| crystal | symmetry | theory | volume [Å³/atom] |
|---|---|---|---|
| CsRbCa2Bi2 | No. 99 | r²SCAN+SOC | 44.4 |
| Hf6C | No. 162 | hybrid DFT (HSE06) | 20.4 |
| Al3GaP2Bi2 | C2 | hybrid DFT (HSE06) | 25.5 |
| BaGa2O4 | No. 88 | HISS+SOC | 13.8 |